Simulation summary

formula; space group; system; theory; remark; result
amorphous In-Ga-Zn oxide (In:Ga:Zn = 1:4:1); -; random atom, defect-free; r2SCAN ΔSCF; "not checked against measurements; a learned potential made the glass"; "site-averaged oxygen 1s core-electron binding energy shift (ΔCEBE) for the 3 sites bonded to 2 gallium and 1 zinc atoms, relative to the oxygen mean in the defect-free film 0.23 eV; avg. ΔBE(O 1s) (7 sites bonded to 3 Ga, vs. mean O BE of the defect-free film) 0.13 eV; site-averaged oxygen 1s core-electron binding energy shift (ΔCEBE) for the 3 sites bonded to 1 indium and 2 gallium atoms, relative to the oxygen mean in the defect-free film 0.05 eV; average Zn 2p binding energy shift of 4 sites with respect to the Zn average in the defect-free film 0.30 eV; Zn 2p core-level binding energy shift relative to the Zn average in the defect-free film (minimum over 4 sites) 0.01 eV; Zn 2p core-level binding energy shift relative to the Zn average in the defect-free film (maximum over 4 sites) 0.65 eV"
PtSi; No. 62; substrate-free layer, 1.08 nm thick, parallel to the (010) plane, 6 monolayers, 300 K, transport along [100]; RPBE on rescaled r2SCAN geometries; not checked against measurements; "width-normalised Sharvin conductance GSh/W 5.80 G₀/nm; area-normalized ballistic conductance 0.410 ×10¹⁵ S/m²; conductance per unit cross section relative to bulk in the ballistic limit 0.945; conductivity relative to bulk at the same constant relaxation time 0.601"
bare TiN(100); -; "MoCl5 adsorbed on a full inhibitor layer of thiophene (bound by thiophene → C4H3S* + ½ H2; 3.9 per nm²), 1.78 nm² cell"; transition-state theory on optB88-vdW//r2SCAN+rVV10; "not checked against measurements; with estimated vibrations"; "activation energy for molecular desorption from the Arrhenius equation at 400 °C 2.31 eV; common logarithm of k_des in s⁻¹ for the molecularly adsorbed species leaving intact at 250 °C -3.6; common logarithm of k_des in s⁻¹ for the molecularly adsorbed species leaving intact at 400 °C 1.4; common logarithm of k_des in s⁻¹ for the molecularly adsorbed species leaving intact at 550 °C 4.6"
BH(ads) on Cu(111); -; supercell area of 0.9 nm²; rev-vdW-DF2; at best metastable in rev-vdW-DF2; "mean energy of formation per adsorbate from BH3(g) and H2(g) at 17.7 per nm² -1.00 eV; mean energy of formation per adsorbate from BH3(g) and H2(g) at 22.2 per nm² -0.82 eV"
amorphous mixed oxide of indium, gallium and zinc in the atomic proportions 1:3:6; -; "Zn atom (neighbours O at 1.91, 1.94, 1.96 and 2.02 Å; nearest metal Zn at 2.91 Å; 3.95 Å from the defect) at interstitial H (charge 0; as H on metal; nearest metals Zn at 1.7 Å, Zn at 1.7 Å, Zn at 2.6 Å, Zn at 3.3 Å and Ga at 3.4 Å)"; HSE06 on r2SCAN geometries; "a learned potential made the glass; the structure isn't a minimum in HSE06; the isotropic part lacks core polarization; this form is never the stable one in HSE06"; "a_iso(⁶⁷Zn) -20.5 MHz; smallest-magnitude principal value of the ⁶⁷Zn hyperfine tensor -16.9 MHz; ⁶⁷Zn hyperfine tensor eigenvalue of second-largest magnitude -20.5 MHz; principal ⁶⁷Zn HFCC (largest in magnitude) -24.0 MHz"
bare NiSi(010), in the setting Pnma, whose b is the shortest axis; -; "O atom (bonded to C; one of 2 alike) of intact adsorbed CoCp(CO)2, coverage 0.89 per nm²"; r2SCAN on r2SCAN+rVV10 geometries; "the thin slab distorts; the surface is metastable, as it has a lower form; partly dissociated, with a bond stretched by over 18%; a bond of the surface opens"; "O Bader charge (ground state) -1.14 e; QTAIM charge of O in the presence of the core hole, including the hole's charge -0.74 e; increase in the adsorbate's Bader electron population with the core hole (an overestimate of the charge transfer) 0.93; initial-state O 1s CLS range over like atoms (max − min) 0.29 eV"
SnP3; No. 166; -; r2SCAN + Boltzmann transport with electron-phonon scattering; this method missed its lab check on Hall coefficients for a constant mean free path; "ordinary Hall coefficient for B ∥ a and ωcτ ≪ 1 at 295 K (RH < 0 for electrons) -10.2 ×10⁻¹⁰ m³/C; low-field ordinary RH (295 K, H ∥ c) -6.88 ×10⁻¹⁰ m³/C; low-field ordinary Hall constant at 295 K, averaged over field directions (positive if hole-like) -9.09 ×10⁻¹⁰ m³/C; 295 K Hall mobility calculated from directional means (phonon scattering only) 34 cm²/Vs"
free-standing (110)-cut membrane of rutile-structured TiO2 (P42/mnm) comprising 4 cationic layers; -; biaxially strained by -2%, no adsorbates; r2SCAN+rVV10; not checked against measurements; "mean bond length of surface oxygen with 2 cation neighbours 1.81 angstrom; mean net Bader charge of surface O coordinated to 2 metal atoms -1.02 e; mean bond length of surface oxygen with 3 cation neighbours 1.94 angstrom; mean net Bader charge of surface O coordinated to 3 metal atoms -1.20 e"